Simulation summary

formula & system & method & remark & O-Al bond length (min) [angstrom] & longest O–Al bond [angstrom] \\
\hline
pristine (0001) facet of α-phase Al$_2$O$_3$ & surface O atom (bonded to 5 Al; 2.2 Å below the adsorbate-free surface's top heavy atom) beside the adsorbed product of the step Hf(NEtMe)4 → Hf(NEtMe)3* + NEtMe*, at a coverage of 0.73/nm² & r²SCAN+rVV10 & the product may have lower forms & 1.86 & 2.20 \\